Task: estimate the PET-OMAD-S+D3(BJ) (machine-learned potential) result for AlRh (space group P213).
Answer: average volume per atom 13.2 Å3/atom

Q: What does DFT-r2SCAN give for AlCu3Co (space group I4mm)?
A: The average volume per atom is 12.0 Å3/atom.

Task: estimate the DFT-PBEsol result for Sn2RuLa5 (space group Pbam).
Answer: average volume per atom 30.2 Å3/atom

Task: estimate the DFT-PBEsol result for Ti2N2O (space group Cmc21).
Answer: average volume per atom 16.2 Å3/atom